Computed values

Within PBE+D3(BJ), ordered In0.5Ga0.5S (No. 160) is found to have a mean atomic volume of 23.7 Å³/atom.
Within GGA-PBEsol, the point defect Ge(As) in In2AlP2As (No. 156) (1 in 4) (remark: doubtful: the moment doesn't fit the electron count, so bands are partly filled on this k-mesh) is found to have a total magnetization of the cell of 0.555 Bohr magnetons and a maximum local spin moment of 0.107 Bohr magnetons.
Within LDA, Ge2N2O (010) (No. 36) (8.8 Å film) (remark: doubtful: it includes the strain energy of another functional's geometry) is found to have a specific surface energy of 1.76 J/m2.
Within MACE-MPA-0 (machine-learned potential), Sn3SiGe2O12 (P2) is found to have a formation energy from the elements of -1.83 eV per atom.
Within WC, Ga2NP (P3m1) (under -2% of biaxial strain in the (0001) plane) is found to have a DOS within ~0.4 eV of E_F of 0.083 states/eV per atom.
The (11-20) surface of CaGaGeH (P3m1) (6.2 Å film) was studied in HSE06@PBE, where its IP equals 4.25 eV.
The point defect P(Si) (next to 2 Ge and 2 Si) in ordered Si0.5Ge0.5 (No. 119) (1 in 15) was studied in GGA-PBEsol, where its energy of substitution equals 0.38 eV.
W3Ni (111) (No. 221) (6.7 Å film) was studied in optB88-vdW, where its WF equals 5.22 eV.
In2Ga3As4Sb (010) (No. 8) (4.2 Å film) was studied in GGA-PBEsol, where its IP equals 5.12 eV.
Within GGA-PBEsol, ThSbTe (100) (No. 129) (8.8 Å film) is found to have a theoretical VBM–CBM gap of 0.28 eV.
The neutral point defect V(Ge) in niobium digermanide (No. 153) (27-atom cell) was studied in GGA-PBE (remark: doubtful: the average over energy may be far from the value at the Fermi level itself, and can even change the other way), where its DOS within ~0.4 eV of E_F equals 0.404 states/eV per atom.
Within r2SCAN+D3(BJ), TeSeO6 (No. 5) is found to have a lattice parameter along the a axis of 4.960 Å, a unit cell dimension b of 8.585 Å, a cell length c of 4.959 Å, a D_calc of 5.040 g/cm3, a ⟨d_NN⟩ of 1.832 Å and a β angle of the conventional unit cell of 109.3 deg.